{"compound": "Sn2Ge7Si3", "space_group": "P3m1, No. 156", "system": "+1.5% shear strain between [1-100] and [11-20]", "method": "LDA+SOC", "theoretical electronic band gap [eV]": 0.00}
{"compound": "NaScGeO4", "space_group": "I-4, No. 82", "method": "HSE06", "theoretical electronic band gap [eV]": 5.73}
{"compound": "CaYLiS3", "space_group": "C2/m, No. 12", "method": "PBEsol", "theoretical electronic band gap [eV]": 1.33}
{"compound": "HfNbCN", "space_group": "I41md, No. 109", "method": "HSE06", "theoretical electronic band gap [eV]": 0.00}
{"compound": "AgCu2PS4", "space_group": "Pmn21", "system": "-1.6% biaxial strain in the (001) plane", "method": "PBEsol+D3", "theoretical electronic band gap [eV]": 1.33}
{"compound": "Cs4TlICl4", "space_group": "I4/m, No. 87", "method": "HISS+SOC", "theoretical electronic band gap [eV]": 3.96}
{"compound": "Ga2TaNbO8", "space_group": "P2, No. 3", "method": "HSE06", "theoretical electronic band gap [eV]": 4.90}
{"compound": "RbAsS2", "space_group": "Cc, No. 9", "system": "+2% biaxial strain in the (010) plane, other dimensions held", "method": "M06-SX", "theoretical electronic band gap [eV]": 3.05}
{"compound": "AuNCO", "space_group": "Cmcm, No. 63", "method": "HSE06+D3", "theoretical electronic band gap [eV]": 2.29}
{"compound": "MgCdSi2P4", "space_group": "I-4", "method": "HLE17", "theoretical electronic band gap [eV]": 2.42}
{"compound": "Fr2KScI6", "space_group": "Fm-3m, No. 225", "system": "on the lattice of Fr2KYI6", "method": "r²SCAN", "theoretical electronic band gap [eV]": 2.71}
{"compound": "Sn3SiGe4", "space_group": "Cm, No. 8", "system": "+3% uniaxial strain along [001], other dimensions held", "method": "r²SCAN+SOC", "theoretical electronic band gap [eV]": 0.00}